r²SCAN+rVV10 run on a free-standing (001) film of 6 cation layers cut from polar orthorhombic (Pca21) ZrO2, polar axis c, with 1 × (O²⁻ added on the positive face and O²⁻ taken off on the negative face) per 27 Å² cell, faces named by its polarization as cut (remark: not checked against measurements; the film left that phase as it relaxed, and what it became depends on the search) finished: cation interlayer distance d_1,2, counted from the positive polar face = 2.634 angstrom, cation interlayer distance d_2,3, counted from the positive polar face = 2.629 angstrom, cation interlayer distance d_3,4, counted from the positive polar face = 2.631 angstrom, cation interlayer distance d_4,5, counted from the positive polar face = 2.642 angstrom, cation interlayer distance d_5,6, counted from the positive polar face = 2.657 angstrom
dielectric-dependent range-separated hybrid r²SCAN run on Sb on B's site in free-standing monolayer h-BN (remark: such values missed their lab check) finished: (-/0) charge transition level above the VBM = 6.81 eV, ε(0/-1) − E_vac = -1.04 eV
DLPNO-CCSD(T)/CBS//B3LYP-D4 plus ωB97M-V/SMD solvation run on conversion of In(OH)2(OGa(OH)2(H2O))(H2O) into GaF(OH)2(H2O) and In(OH)3(H2O) by reaction with HF in water, un-ionized molecules at 1 M in pure water, without explicit solvation (remark: checked against only a few measurements; the continuum hydrates HF too weakly) finished: reaction free energy at 25 °C = -7.7 kJ/mol
r²SCAN-D4//ωB97X-D3(BJ) run on gas-phase ion-pair formation e⁻ + ZnMe(OiPr) → Zn(OiPr)⁻ + CH3⁺ + e⁻ (remark: not checked against measurements) finished: thermodynamic threshold (T = 0 K) = 11.52 eV
r2SCAN run on a-InGaO (In:Ga = 3:1), O atom (bonded to 3 Ga; 3.02 Å from the defect) at an O vacancy (charge 0; the missing O was bonded to 1 In and 2 Ga; nearest metals Ga at 1.5 Å, In at 1.9 Å, Ga at 2.4 Å, Ga at 2.7 Å and Ga at 3.5 Å) (remark: such values missed their lab check; a learned potential made the glass) finished: ¹⁷O NMR quadrupolar coupling parameter C_Q = 7.12 MHz, electric field gradient asymmetry parameter = 0.40
HSE06-D3(BJ)//r²SCAN+rVV10 run on amorphous SiO2 with 4.1 OH per nm², etch step (*O)SiF3 + CH3F(g) → *OCH3 + SiF4(g) (CH3F breaking the last Si-O back bond; once the site has reacted with 2 HF), at the Si that starts bonded to F at 1.56, F at 1.57, F at 1.57 and O at 1.60 Å, whose 1.60 Å bond breaks, 1.45 nm² cell (remark: r2SCAN+rVV10 missed its lab check on barriers; one patch of a glass that a learned potential made; one site of one small amorphous model; the surface is metastable, as it has a lower form) finished: reaction barrier measured from the adsorbed initial state = 2.39 eV, energy of the transition state with respect to the infinitely separated reactants = 2.06 eV, reverse barrier from the adsorbed products = 2.22 eV, overall energy barrier (largest increase from any state to a subsequent one, including desorption) = 2.39 eV
ωB97M-V//ωB97X-D3(BJ) run on reaction BBr2I(g) → BBrI(g) + Br(g) (remark: not checked against measurements) finished: ΔE_diss(0 K) = 4.21 eV
r²SCAN+rVV10 run on H-covered Si(001)-(2×1) with rebonded SB step edges, apart from the reacting sites, reaction AsH2C(CH3)3(g) → AsHC(CH3)3* + H* (dissociative adsorption) at the two atoms of the upper terrace's last dimer (bare Si and bare Si), 4.73 nm² surface cell finished: difference in zero-point energy between the transition state and the adsorbed state = -0.07 eV, ZPE correction to the transition state energy, referenced to the separated reactants = -0.04 eV, ZPE correction to the adsorption energy of the unreacted adsorbed state = 0.02 eV, ZPE contribution to the overall reaction energy, from the separated reactants to the product = 0.02 eV
PBEsol on r²SCAN+rVV10 geometries run on unsupported 6-cation-layer Hf0.5Zr0.5O2 (010) slab cleaved from the antipolar Pbca phase, indexing cell: 10.0 × 5.2 × 5.1 Å, cation order: alternating Hf/Zr planes, biaxial strain: +1.5%, adsorbates: none (remark: not checked against measurements) finished: surface energy σ (mean of both faces, relative to the equally strained crystal) = 1.5 J/m^2, total energy minus that of the strain-free bulk P21/c structure = 482.7 meV per cation, energy of the corresponding bulk at the same strain with respect to unstrained monoclinic (P21/c) bulk = 61.9 meV per cation, abs. face-to-face vacuum-level offset = 0.03 eV
LAK + Boltzmann transport run on clean Al-terminated RhAl(100) surface (CsCl-type structure), (1×1) slab (remark: the same calculation in r2SCAN missed its lab check on pure metals) finished: drift-momentum loss fraction 1 − p on electron scattering (specular = 0) = 0.038, excess resistivity × film thickness per surface, thick-film limit = 1.64 μΩ cm nm, fraction of drift momentum lost in electron scattering, 1 - p, before relaxation (0 if specular) = 0.039, surface-scattering contribution to the resistivity–thickness product per surface, thick-film limit, for fully diffuse scattering (p = 0) = 43.25 μΩ cm nm
rev-vdW-DF2 run on breakup of surface-bound SiH2Cl2 into surface-bound SiH2Cl and Cl fragments on (021)-oriented, Si-terminated C49 TiSi2 (crystal axes chosen so that a < c < b) (remark: DFT didn't follow the whole path) finished: length of the breaking Cl-Si bond in the transition state = 2.56 angstrom, absolute value of the transition-state imaginary frequency, frozen slab = 89 cm^-1, transition-state net Bader charge of the adsorbate = -0.71 e, ZPE correction to Ea,fwd = -0.06 eV
LAK on r²SCAN geometries run on amorphous InGaZnO_x (In/Ga/Zn molar ratio 3/1/2), O atom (bonded to 3 In and 1 Ga at 1.89 to 2.37 Å), melt-quench model no. 7, without defects (remark: such values missed their lab check; a learned potential made the glass) finished: ¹⁷O NMR quadrupolar coupling parameter C_Q = 4.41 MHz
HSE06 run on Te-substitutional Ga in freestanding ML GaTe (remark: such sites, shapes and spins missed their lab check) finished: total magnetic moment (spin only) in charge state +2 = 1 μB, total magnetic moment (spin only) in charge state 0 = 1 μB, total magnetic moment (spin only) in charge state -1 = 0.0 μB
RPBE//rev-vdW-DF2 run on Ru(acac)3 + O → Ru(CH3C(O)CHC(CH2)O)(acac)2 + OH (reactants and products adsorbed on Ru(0001)), acac: acetylacetonate (remark: an adsorbed state has a lower form, perhaps behind a barrier; the barrier may be too low, as DFT didn't follow the whole path) finished: activation energy relative to the separately adsorbed reactants = 1.12 eV
LC-ωPBE-D3(BJ)/SMD//B3LYP-D4 run on aqueous cleavage of the Ge-Ge bond of GeH3-GeH3 (a cluster model of germanium) by HF, extra explicit H2O: 3, etchant: 1 mol/L, pathway: direct, no adduct (remark: this method missed its lab check) finished: G(reactant complex) − G(separated reactants) at 25 °C = 26.1 kJ/mol, Gibbs energy of activation Δ‡G at 25 °C referenced to the separated reactants (Ge–F bond making, Ge–Ge bond breaking, 4 hydrogen transfers) = 167.4 kJ/mol
rev-vdW-DF2 run on an adlayer of atomic P on Si-terminated MnP-type RhSi(011) (axes b < a < c), 1.58 nm² cell (remark: not checked against measurements; lies above a mixture of thinner and denser layers in rev-vdW-DF2) finished: average formation energy per adsorbate with respect to PH3 and H2 gases, 5.1 adsorbates/nm² = -0.75 eV
r²SCAN+rVV10 run on substrate-free HfO2 film with a thickness of 6 cation layers, cut parallel to the (010) plane of the polar Pca21 crystal, polarization along c, NH3 adsorbed on both sides, 2 per side per 26 Å² surface cell (remark: not checked against measurements) finished: average cation Bader charge in cation layer 1 from the surface (averaged over both surfaces) = 2.63 e, average cation Bader charge in cation layer 2 from the surface (averaged over both surfaces) = 2.66 e, average cation Bader charge in cation layer 3 from the surface (averaged over both surfaces) = 2.66 e
HSE06 run on interstitial H near the interface of monoclinic HfO2(001) on amorphous SiO2, 4.7 Å into the monoclinic HfO2 from interface 1, bonded to 1 O at charge +1, bonded to 3 Hf at charge -1, Fermi level at the VBM of monoclinic HfO2, against H2 molecules (remark: one site in one model; the H stays a proton, with its electrons on the stack's own atoms; not checked against measurements) finished: E_f (q = 0) = 2.68 eV
RPBE + dilute-defect thermodynamics run on LuSi in Cmcm, 0.2 at.% excess Lu (remark: the same calculation in r2SCAN missed its lab check on diffusion in compounds; a lower path may exist) finished: Q_eff (E_f + Em) for diffusion via Si vacancies, ∥ a, 300 °C = 4.05 eV, Ea = E_f + Em for diffusion along [100] mediated by Si antisite-vacancy pairs at 300 °C, effective value = 10.50 eV, Q2V,eff (∥ a, 300 °C), E_f,2V + Em,2V = 4.75 eV
r²SCAN-D4/SMD//B3LYP-D4 run on WO2(OH)–OWO2OH + H3O⁺(aq) (W–O acid hydrolysis, WO3 cluster model), hydrolysis in 1 M etchant with 3 extra explicit solvent waters (remark: this method missed its lab check; probably too high, as the hydronium must stay beside the bond; includes the metal's uptake of water; the metal may hold too few waters; forms with a further bridge, which can be much lower, were left out) finished: G(reactant complex) − G(separated reactants) at 25 °C = -6.1 kJ/mol, ΔG(separated reactants → TS) at 25 °C for W–O rupture = 44.9 kJ/mol, ΔG of the product complex vs. separated reactants (25 °C) = 27.9 kJ/mol
r²SCAN+rVV10 run on clean Si(001)-2×1, with its top layer of Ge, reaction N (adatom) + Ge (top layer) → N (top layer) + Ge (adatom) (incorporation of an adatom), 2.36 nm² supercell finished: mean length of the N atom's bonds to the host (as an adatom) = 1.87 Å, mean length of the N atom's bonds to the host (in the top layer) = 1.85 Å
transition-state theory on optB88-vdW//r²SCAN+rVV10 run on clean TiN(100), reaction Ru(tmm)(CO)3 → C7H5O3Ru* + H* (by C-H scission, with the H going to the surface's N; Ru(tmm)(CO)3 = tricarbonyl(trimethylenemethane)ruthenium), supercell area 1.16 nm², p_gas = 10 Pa (remark: r2SCAN+rVV10 missed its lab check on sticking probabilities; with estimated vibrations) finished: base-10 logarithm of the unimolecular rate constant from the adsorbed state in s⁻¹ at 250 °C = -3.4
PBE0-D3(BJ) on r²SCAN+rVV10 geometries run on Si28B24N54C8H10 model of amorphous SiBCN with 8 at.% hydrogen, reaction Si-C + NH3 → Si-NH2 + H-C of one molecule with one Si-C bond, scission of one 1.93 Å bond chosen for its low-lying transition state, with 3 N and 1 C around the attacked silicon and 2 B and 2 Si around the leaving carbon, whose other bonds lie 95°, 112° and 129° from it (remark: not checked against measurements; the glass is a bond-switching model; this glass's gap and easiest reactions may be those of defects) finished: initial-state energy (molecule next to the bond) referenced to the free gas and the bare glass = -0.88 eV
HSE06 run on Ni3Ti-type TiPd3, geometry optimized at the r²SCAN level finished: ballistic-limit conductance per cross-sectional area, current crossing the (0001) plane = 0.260 ×10¹⁵ S/m², ballistic-limit conductance per cross-sectional area, current crossing the (10-10) plane = 0.167 ×10¹⁵ S/m², ballistic-limit conductance per cross-sectional area, current crossing the (11-20) plane = 0.171 ×10¹⁵ S/m², ballistic-limit conductance per cross-sectional area, current crossing the (10-11) plane = 0.190 ×10¹⁵ S/m²
r2SCAN run on reduced-density amorphous InGaZnO4 (ρ = 4.75 g cm⁻³), In atom (bonded to 4 O; 3.66 Å from the defect) at an O vacancy (charge +2; the missing O was bonded to 1 In, 1 Ga and 2 Zn; nearest metals Zn at 2.0 Å, Ga at 2.1 Å, Zn at 2.1 Å, In at 2.9 Å and Zn at 3.1 Å) (remark: not checked against measurements; a learned potential made the glass; without the cell's charged background, about 0.2 eV higher per unit of positive charge; with the core hole its sign may differ) finished: In 1s BE shift (initial state only) vs. mean In BE of the defect-free film = 0.54 eV, initial-state contribution to the In 1s binding energy shift, referenced to the same atom with no defect present = 0.06 eV
HISS run on nitrogen substituting for oxygen in amorphous indium gallium zinc oxide (In:Ga:Zn = 10:1:1), on a threefold-coordinated O site with In neighbors at 2.01, 2.12 and 2.14 Å in the pristine host (remark: a learned potential made the glass; not checked against measurements, and a related check on crystals missed; one site in one model) finished: O vacancy filling energy relative to ½N2 (q = 0 empty, q = -1 filled, EF at the CBM, negative if exothermic) = 1.19 eV, O vacancy filling energy relative to ½N2 (q = +2 empty, q = -1 filled, EF at the CBM, negative if exothermic) = 0.16 eV
LC-ωPBE-D3(BJ)/SMD//B3LYP-D4 run on aqueous cleavage of the Si-Si bond of SiH2(OH)-SiH2CH3 (a cluster model of carbon-doped silicon) by F⁻, with 3 extra explicit water molecules and 1 M etchant, via an associative route (remark: this method missed its lab check) finished: largest free energy barrier at 25 °C measured from the reactants or any preceding minimum = 105.2 kJ/mol, common logarithm of the transition-state theory (TST) rate per bond per second in 1 molar etchant at 25 °C = -5.6
HSE06 ΔSCF run on HfO2/SiO2 on Si(001), O atom (bonded to 1 Si at 1.64 Å and 1 As at 1.83 Å with an angle of 147°; bonded to the added As; at the Si/SiO2 interface at the channel's upper face) at a Si dangling bond (backed by two Si and one O) with As in place of the Si (charge 0; 0.5 Å into the Si from the Si/SiO2 interface at the channel's upper face) in a stack (remark: atoms' shifts narrowly missed their lab check; one small model of the interface) finished: O 1s CLS vs. the same atom with the defect absent = -0.54 eV
harmonic transition-state theory on rev-vdW-DF2 run on elementary step Mo(CO)6* → Mo(CO)5* + CO* on Mo(110) at an O precoverage of 11.4 nm⁻², surface cell area 1.75 nm² (remark: this method missed its lab check on clean surfaces' barriers; the layer has a lower arrangement that the search missed; the layer rearranges into a higher form than its reference, and a lower one may exist; may be too fast, as any rise to the separated fragments isn't counted) finished: common logarithm of the reaction probability per surface collision from the gas phase at 300 °C, layer blocking not included = -1.4
r²SCAN-D4/SMD//B3LYP-D4 run on oxidation of the In–P bond in the InP cluster model In(OH)2(H2O)-PH2 by Cl2 in aqueous solution, 3 additional explicit water molecules, 1 M etchant, stepwise oxidation (remark: this method missed its lab check; rough, as its top isn't a saddle; the metal has fewer neighbors than in many solids, so may react far more easily than its film; the metal may hold too few waters; ωB97M-V's barriers on metals are below measured ones) finished: largest free energy barrier at 25 °C measured from the reactants or any preceding minimum = 13.9 kJ/mol, common logarithm of the transition-state theory (TST) rate per bond per second in 1 molar etchant at 25 °C = 10.4
r²SCAN+rVV10 run on HfF4(100), ligand transfer F* + B(CH3)3 → CH3* + BF(CH3)2, which hands CH3 to a top Hf atom (originally bonded to 6 F), 1.52 nm² cell finished: ZPVE correction to the activation barrier from the adsorbed state = 0.02 eV, ZPE correction to the transition-state energy (vs. separated reactants) = 0.07 eV, ZPE correction to the adsorption energy before reaction = 0.05 eV, difference in zero-point vibrational energy between the separated products and the separated reactants = -0.03 eV
rev-vdW-DF2 run on cyclo[CH2CH2CH2CH2CH2CH2CH2CH] surface species on iridium (211) (remark: this method missed its lab check) finished: formation energy referenced to gas-phase CH4 and H2 = 4.58 eV